First-principles data

NaN<sub>2</sub>HO<sub>6</sub> (space group C2/c, no. 15)
functional: HSE
calculated lowest direct bandgap: 5.51 eV
calculated E<sub>g</sub> (with SOC): 5.47 eV

tetragonal TlAgFeBr₄ (space group I-4, no. 82)
functional: r²SCAN+U+rVV10
calculated lowest direct bandgap: 2.38 eV
calculated E<sub>g</sub> (with SOC): 2.24 eV

Pu<sub>2</sub>O<sub>2</sub>Cl (space group P-3m1, no. 164)
functional: HSE
calculated lowest direct bandgap: 1.00 eV

CsNpSn<sub>2</sub>Br<sub>8</sub> (space group P-1, no. 2)
functional: HSE
calculated lowest direct bandgap: 3.06 eV

Sb<sub>2</sub>S<sub>3</sub> (space group C2/m, no. 12)
functional: HSE
calculated lowest direct bandgap: 1.76 eV
calculated E<sub>g</sub> (with SOC): 1.71 eV
calculated E<sub>g</sub>^dir (with SOC): 1.71 eV
measured: Sb2S3 (Pnma): smallest direct gap = 1.72 eV (single crystal, optical absorption); Sb2S3 (stibnite, Pnma): band gap = 1.72 eV

monoclinic LaRuO₄F (space group C2/m, no. 12)
functional: r²SCAN
calculated lowest direct bandgap: 1.03 eV

Y<sub>2</sub>AgBiO<sub>6</sub> (space group R3, no. 146)
functional: r²SCAN
calculated lowest direct bandgap: 1.18 eV
calculated E<sub>g</sub> (with SOC): 1.03 eV

Pu<sub>2</sub>H<sub>2</sub>IBr<sub>3</sub> (space group P3m1, no. 156)
functional: HSE
calculated lowest direct bandgap: 2.94 eV

Cd<sub>4</sub>Te<sub>3</sub>Se (space group P-43m, no. 215)
functional: GW (G0W0@r²SCAN)
calculated lowest direct bandgap: 1.62 eV
VBM quasiparticle weight Z: 0.77
quasiparticle residue at the bottom of the conduction band: 0.80
calculated E<sub>g</sub> (with SOC): 1.39 eV
calculated E<sub>g</sub>^dir (with SOC): 1.39 eV

PdPtSbO<sub>6</sub> (space group C2/c, no. 15)
functional: HSE
calculated lowest direct bandgap: 1.31 eV

C<sub>14</sub>H<sub>11</sub>ClN<sub>2</sub>O (space group P-1, no. 2)
functional: HSE
calculated lowest direct bandgap: 4.04 eV
calculated E<sub>g</sub> (with SOC): 4.02 eV

inverse spinel CuGa<sub>2</sub>O<sub>4</sub> (space group P4<sub>1</sub>22, no. 91)
functional: r²SCAN+U
calculated lowest direct bandgap: 2.16 eV